The band of the symmetric N-H stretch of NH2 bonded to Si (2 modes per cell) at the reacting site after the step N-H* + HfCl4 → N-HfCl3* + HCl on NH2/H-terminated Si(100)-(2×1) (one of each per dimer, all NH2 on the same side of the dimer row) (1.2 nm² surface cell) was studied in r2SCAN+rVV10 (remark: not checked against measurements; this method's intensities are noisy on Si and Ge, and weak ones by twofold or more; the product may have lower forms), where its surface-normal component of the infrared intensity per cell equals 5.1 km/mol.

Within rev-vdW-DF2, the band of the umbrella of CH3 bonded to C (mixed with the wag of CH2 bonded to C and N; 4 modes per cell) at the reacting site before the step O-H* + O-Hf(NEtMe)3* → (O)2Hf(NEtMe)2* + HNEtMe (earlier: Hf(NEtMe)4 binds at O-H and loses NEtMe as HNEtMe) on amorphous SiO2 with 4.1 OH per nm² (1.5 nm² cell) (remark: not checked against measurements; one small patch, and a learned potential made the glass) is found to have a surface-normal component of the infrared intensity per cell of 12 km/mol.

The band of the N-C stretch of CH3 bonded to N (mixed with the C-C stretch of CH3 bonded to C; skeletal bend at Hf bonded to Ge and three N; the lower in wavenumber of 2 such; 3 modes per cell) at the reacting site after the step Ge-H* + Hf(NEtMe)4 → Ge-Hf(NEtMe)3* + HNEtMe on Ge(100)-(2×1) with the dangling bond of each dimer atom saturated by H (1.3 nm² surface cell) was studied in r2SCAN+rVV10 (remark: not checked against measurements; this method's intensities are noisy on Si and Ge, and weak ones by twofold or more; the product may have lower forms), where its surface-normal component of the infrared intensity per cell equals 15 km/mol.

The band of the twist of NH2 bonded to two Si (mixed with the Mo-N stretch of N bonded to Mo and Si; Si-N stretch of N bonded to Mo and Si; the lower in wavenumber of 2 such; one mode per cell) at the reacting site after the step N-MoF5* + N2H4 → N-MoF4(NHNH2)* + HF (earlier: MoF6 binds at N-H and loses F as HF; one surface proton had also moved) on β-Si3N4(0001) with 6.0 NH2 and 6.0 NH per nm² (1.5 nm² cell) was studied in rev-vdW-DF2 (remark: not checked against measurements; the product may have lower forms), where its surface-normal component of the infrared intensity per cell equals 190 km/mol.

Within r2SCAN+rVV10, the band of the C-C stretch of CH3 bonded to C (mixed with the skeletal bend at Zn bonded to C and two O; one mode per cell) at the reacting site after the step O-H* + ZnEt2 → O-ZnEt* + C2H6 on hydroxylated m-HfO2(-111) surface (OH coverage: 2.3 nm⁻² terminal, 2.3 nm⁻² bridging) (1.3 nm² surface cell) (remark: not checked against measurements; the product may have lower forms) is found to have a surface-normal component of the infrared intensity per cell of 0.0 km/mol.

The band of the bend of OH bonded to two Al (the highest in wavenumber of 3 such; 4 modes per cell) at the reacting site after the step O-H* + MoF6 → O-MoF5* + HF on α-Al2O3(0001) (hydroxylated, bridging OH: 15.3 nm⁻²) (1.4 nm² surface cell) was studied in GGA-PBEsol (remark: not checked against measurements; the product may have lower forms), where its surface-normal component of the infrared intensity per cell equals 34 km/mol.

Within GGA-PBEsol, the band of the bend of AsH bonded to As and two Ga (the lower in wavenumber of 2 such; 4 modes per cell) on GaAs(100)-(2×2), ending in As dimers with one H each (1.3 nm² surface cell) (remark: not checked against measurements; rough, from few k-points) is found to have an IR intensity per cell summed over both in-plane directions of 1600 km/mol.